Crystal & Space group & System & Theory & Remark & Result \\
\hline
NbNiLaBaO₆ & P2₁/m, #11 & - & r²SCAN+U & - & calculated band gap E_g 2.71 eV \\
CrAlFeCoTb₄O₁₂ & P-1, #2 & temperature: 300 & Boltzmann equation in r²SCAN+rVV10 & - & mean relative phonon linewidth at room temperature (BTE, r2SCAN) 1.65 %; fractional contribution of intermode tunnelling to κ_ph at room temperature from the phonon Boltzmann equation in r2SCAN 5.48 % \\
CoMoO3(SeO3)·H2O & P-1 & - & r²SCAN+U & - & net magnetization 0.00 Bohr magnetons per atom \\
Bi₈Cu₃LiTe₂ & R3m, #160 & - & r²SCAN+rVV10 & - & formation energy from the elements -0.08 eV atom⁻¹ \\
SnGaNaO₄ & Pnma, #62 & - & r²SCAN & - & formation energy from the elements -1.94 eV atom⁻¹ \\
IrSr₄O₆ & R-3c, #167 & - & r²SCAN & - & modulus of elasticity in shear 51 GPa; Young's modulus 133 GPa \\
TiMgRb₃Br₉ & P3m1, #156 & - & an independent-particle absorption spectrum (r²SCAN, shifted to HSE06's gap) & - & calculated energy of the absorption threshold above the fundamental gap 0.09 eV; Δn(589 nm) 0.037; real refractive index (589 nm) 2.09 \\
Cs2AgTaTe4 & Fddd & start: r²SCAN & G₀W₀@r²SCAN & - & smallest direct quasiparticle gap from G0W0 on top of r2SCAN 2.92 eV; E_g,dir − E_g (G0W0 on r2SCAN) 0.17 eV \\
Pd₆HfY & Fm-3m, #225 & - & r²SCAN & - & bulk modulus B_0 167 GPa \\
Ga₁₆Zn₅O₂N₁₈(100) surface & Cm, #8 & - & r²SCAN & may be polar & surface formation energy 0.91 J m-2 \\
PbMnO₃ (lead manganite) & P6₃mc, #186 & - & r²SCAN+U & - & net magnetization 0.00 Bohr magnetons per atom \\
Ti₂SiC & P6₃/mmc, #194 & - & isotropic Eliashberg theory in r²SCAN & - & superconducting critical temperature T_c (isotropic Migdal–Eliashberg, r2SCAN) 0.3 K \\
Al₃Cs₃OSe₄S & P-1, #2 & temperature: 300 & HSE06 & - & maximum directional lattice thermal conductivity κ_lat at room temperature (BTE with HSE06 force constants) 0.69 W/m-K; average isotopically pure lattice thermal conductivity at room temperature (BTE, HSE06) 0.34 W/m-K; four-phonon scattering rate normalized to the total rate for heat-carrying phonons at room temperature (BTE at the HSE06 level) 20.0 %; Λ at κ_cum/κ_L = 0.5 (HSE06 phonon BTE, 300 K) 2.1 nm; aa component of the lattice thermal conductivity tensor at room temperature (phonon Boltzmann equation, DFT-HSE06) 0.18 W/m-K; HSE06-BTE κ_l ∥ b at room temperature 0.25 W/m-K \\
Dy₂GeSe & C2/c, #15 & - & r²SCAN & - & formation energy from the elements -1.64 eV atom⁻¹ \\
YSi3O & P-3m1 & - & r²SCAN & - & formation energy from the elements -1.41 eV atom⁻¹ \\
LiSc7B8O4 & P-3m1 & - & r²SCAN & - & bulk modulus B_0 169 GPa \\